PET-MAD-S 1.6 (machine-learned potential) run on PbMg₃Se₂Te₂ (Amm2) (remark: without LO-TO splitting) finished: top zone-centre optical mode = 288 cm-1
PET-OMat-S (machine-learned potential) run on ZnGa₂STe₃ (P1) finished: bulk modulus K = 32 GPa